crystal, symmetry, system, method, remark, result
ruthenium dioxide, -, "(100) film, thickness: approx. 9 Å", r2SCAN+rVV10, -, E_vac − EF 5.79 eV
Mo3WS8, Imm2, "Sb substituting for Mo (site 2 of 2), 1 in 6", LDA, doubtful, total spin moment per cell 0.049 μ_B; largest local magnetic moment (spin contribution) 0.012 μ_B
Al2PSb, Cm, "(010) surface, 6.2 Å film", GGA-PBE, -, mean nearest-neighbour distance 2.442 Å; slab thickness d between the centres of the outermost atoms 4.897 Å; minimum distance between any two atoms 2.330 Å
rocksalt nickel oxide, -, -, GGA-PBEsol, doubtful, density of states within about 0.4 eV of the Fermi energy 0.948 states/eV per atom
K2PdO2, #71, -, LDA, -, theoretical band gap 1.29 eV
InGaAlAs3, #156, -, LDA, -, theoretical lowest direct bandgap 0.212 eV
Al2SeS, P63mc, -, PBEsol+D3(BJ), -, conduction-band effective mass 0.46 mₑ
SnSi3C2Ge2, #6, "carbon-site phosphorus (next to 3 Si and 1 Sn), 25% P doping", GGA-PBEsol, -, lattice parameter along the a axis 5.112 Å; b-axis length 3.782 Å; cell parameter along the c axis 7.288 Å; average bond length at the dopant site (4 nearest neighbors) 2.379 Å; lattice volume change on a per-atom basis 7.007 %
Ag2BiO3, Pc, -, r2SCAN+D3(BJ), -, formation energy per atom -0.65 eV/atom
Ti2CN, #166, "neutral vacancy on the nitrogen sublattice, 28-atom cell, chemical potentials of the pure elements", rSCAN, doubtful: it includes the strain energy of another functional's geometry, E_f 2.84 eV
In2GaAlO6 (11-20), #148, slab thickness = 7.9 Å, GGA-PBE, -, conduction band minimum below the vacuum level 5.18 eV
Bi2ScAlO6, #87, -, GGA-PBEsol, -, conduction-band effective mass 0.27 mₑ